Computed values

At the PBEsol level, a neutral tungsten-site vacancy (V_W) in Fe1 Ir2 W1 [P4/mmm] (calculated in a cell of 32 atoms) shows a density of states within about 0.4 eV of the Fermi level of 0.825 states/eV per atom, a spin polarisation near the Fermi level of -22.63 %, a net spin moment of the cell of 5.834 μB and a largest spin moment on one atom of 1.523 μB. At the HSE06 level, the (10-10) surface of MoNiAs [P-62m] (5.2 Å film) shows a density of states within about 0.2 eV of the Fermi level of 0.534 states/eV per atom.